First-principles data

With PBEsol+D3(BJ), we obtain for Zn4SeS3 (space group P-43m) a Hill shear modulus of 32.87 GPa, a polycrystalline Young's modulus (Hill) of 86.84 GPa, a C11 of 107.2 GPa, a C12 of 67.74 GPa and a C44 of 46.27 GPa.
With PBE+SOC, we obtain for Cs2CdHgCl6 (space group Fm-3m) an enthalpy of formation of -1.6 eV atom⁻¹.
With GGA-PBEsol, we obtain for InGaN₂ (space group Cm) (+3.6% shear strain between [100] and [010]) a hole eff. mass (directional harmonic avg.) of 0.152 m_e, a strain energy of 3.613 meV/atom and a shearing stress of 2.413 GPa.
With GGA-PBE, we obtain for Y2GeSiO7 (space group C2/m) a m_e* of 0.49 m_e.